First-principles data

[GGA-PBEsol] Ti5Co4Al [P4/mmm]: magnetic moment = 0.22 μB/atom
[SevenNet-l3i5 (machine-learned potential)] monoclinic SrScAu2Zn2 [C2/m]: atomic volume = 22.3 Å^3/atom
[r2SCAN meta-GGA] orthorhombic NiCu11Sn4 [Pmm2], neutral interstitial carbon (C_i), 32-atom supercell, elemental reference states (remark: doubtful): energy of formation = 2.90 eV
[HSE06 hybrid DFT] Lu2MoO6 [I-42m]: computed energy band gap = 5.06 eV
[HSE06 hybrid DFT] trigonal CsRhSe2(11-20) slab [P-3m1], t_film = 11.6 Å: IP = 3.48 eV
[PBEsol+DMFT] CrPd6Sn [P4/mmm]: long-time d-shell moment in the paramagnet (maximum over sites) = 4.225 μ_B, largest instantaneous d-electron local moment = 4.333 μ_B
[DFT-LDA] orthorhombic perovskite YInO3(001) slab, t_film = 8.2 Å: conduction band minimum below the vacuum level = 4.43 eV
[SevenNet-0 (machine-learned potential)] tetragonal CaIrAl6 [P4/mmm]: atomic volume = 19.5 Å^3/atom
[r2SCAN meta-GGA] trigonal CdZn3S2Te2 [P3m1], neutral missing sulfur atom (V_S) (next to 3 Cd and 1 Zn), supercell size: 32 atoms: computed maximum gap around the Fermi energy = 0.715 eV, computed occupied-unoccupied gap = 0.715 eV
[HSE06 hybrid DFT] 3R graphite (C), substitutional lithium (Li_C), 1 out of 64 (remark: doubtful: it includes the strain energy of another functional's geometry): ΔE_sub = 6.89 eV
[HISS] Ca2PtP [Amm2], (010) surface, 6.4 Å film: electronic density of states near the Fermi level (within about 0.2 eV) = 0.456 states/eV per atom
[HSE06 hybrid DFT] Sr2MgBi2 [Cmc21], (110) surface, 14.1 Å film: conduction band minimum below the vacuum level = 2.41 eV
[WC] RuFeTe4 [P2/m], neutral Fe vacancy, 24-atom cell, from the pure elements (remark: doubtful: it includes the strain energy of another functional's geometry): energy of formation = 1.58 eV
[DFT-LDA] brownmillerite Ca2Al2O5, titanium substituting for aluminum (Ti_Al) (4-fold site), 1 out of 8: net spin magnetisation per cell = 1 μ_B, maximum spin magnetic moment on a single atom = 0.918 μ_B
[HSE06 hybrid DFT] monoclinic La2S3(010) slab [C2/m], t_film = 12.6 Å: average nearest-neighbour interatomic distance = 2.786 Å, vertical distance between the film's topmost and bottommost nuclei = 10.30 Å, shortest interatomic distance = 2.724 Å
[HSE06 hybrid DFT] trigonal Ca3AuAl3Ge2 [P31m], thallium substituting for aluminum (Tl_Al), 1 out of 9: electronic density of states near the Fermi level (within about 0.4 eV) = 0.141 states/eV per atom